Simulation summary

The 11 O atoms (those within 4 Å of the defect) at an O vacancy with one H 3.0 Å away (charge -1; as H on metal; the missing O was bonded to 2 In and 1 Zn; the metals nearest to the vacant site are In at 1.4 Å, In at 2.4 Å, Zn at 2.6 Å, Ga at 3.1 Å and In at 3.7 Å) in InGaZnO4 in a low-density amorphous state at 4.75 g/cm³ was studied in r²SCAN (remark: not checked against measurements; a learned potential made the glass; metals trap two of the electrons, and in HSE06 such forms are almost never as stable as charge +1; without the cell's charged background, about 0.2 eV higher per unit of positive charge), where its average initial-state O 1s BE shift vs. the same atoms in the defect-free cell equals -0.30 eV.
Within LAK on r2SCAN geometries, an O atom (bonded to 1 In and 2 Zn; 3.46 Å from the defect) at an O vacancy holding one H (charge +1; as H on metal; the missing O was bonded to 3 In and 1 Zn; nearest metals In at 2.0 Å, Zn at 2.2 Å, In at 2.2 Å, In at 2.7 Å and Zn at 3.3 Å) in amorphous In-Zn oxide (In:Zn = 2:1) (remark: such values missed their lab check; a learned potential made the glass) is found to have a ¹⁷O quadrupole coupling constant (C_Q) of 2.13 MHz.
Within r²SCAN, the tetragonal polymorph of HfO2 (P42/nmc) with 12.5% of its cation sites taken by Sc and 6.25% by W (no applied stress, one SQS realization with cell contents Hf26Sc4W2O64) (remark: the same calculation in r2SCAN+rVV10 missed its lab check; the tetragonal cell is distorted, and is tetragonal only on average) is found to have a mean static relative permittivity at constant strain of 36.6, a smallest eigenvalue of the static εr tensor at zero strain change of 22.7, an intermediate principal clamped static permittivity ε^S of 40.2 and a largest principal low-frequency dielectric constant, clamped (fixed strain) of 46.8.
Within r²SCAN, an O atom (bonded to 1 In and 2 Ga; 2.96 Å from the defect) at interstitial H (charge +1; as a hydroxyl; nearest metals Ga at 2.2 Å, Zn at 2.4 Å, Ga at 2.7 Å, In at 2.8 Å and In at 2.9 Å) in a-In–Ga–Zn–O with cation ratio In:Ga:Zn = 1:4:1 (remark: such values missed their lab check; a learned potential made the glass) is found to have a ¹⁷O quadrupole coupling constant (C_Q) of 4.88 MHz and a ηQ of 0.37.